Computed values

Task: estimate the DFT-r2SCAN result for ordered NaCd₀.₅Zn₁.₅Al₀.₅Ga₀.₅S₄ [P1] (same cell size and shape as Ag₂CdZn₃AlGaS₈).
Answer: calculated smallest direct gap 3.035 eV

Q: What does GW (G0W0@r2SCAN) give for LaGeN2F [Cmcm] (-2.4% uniaxial strain along [100], other dimensions held)?
A: The calculated smallest direct gap is 2.846 eV.